First-principles data

With r²SCAN, we obtain for AlPtZr (space group No. 190) a theoretical density of 9.78 g/cm³, a formation energy with respect to competing phases of -72 meV atom⁻¹, a cohesive energy (E_coh) of 6.13 eV per atom and a DOS(E_F) of 0.63 per eV per atom.
With r²SCAN, we obtain for Y2LiB6 (space group No. 51) a theoretical density of 4.20 g/cm³, a cohesive energy (E_coh) of 5.71 eV per atom and a DOS(E_F) of 0.21 per eV per atom.
With r2SCAN+rVV10, we obtain for Na2Se (space group No. 62) a theoretical density of 2.95 g/cm³, a formation energy with respect to competing phases of 23 meV atom⁻¹ and a cohesive energy (E_coh) of 2.89 eV per atom. Experimentally, Na2Se (C1, Fm-3m) has a density of 2.625 g/cm³. Experimentally, Na2Se (Fm-3m) has a cohesive energy of 2.72 eV per atom (heats of formation).
Calculations on K2S3O10 (space group No. 5) with r²SCAN yield a theoretical density of 2.37 g/cm³ and a cohesive energy (E_coh) of 4.23 eV per atom.